We ran DFT (PBE) on a freestanding sheet of V3ReS8 and found that its average nearest-neighbour interatomic distance is 2.351 Å, its thickness d from the bottommost to the topmost atom is 3.034 Å, its lattice constant a is 6.314 Å and its mean bond length at the V site for 6-fold coordination is 2.353 Å.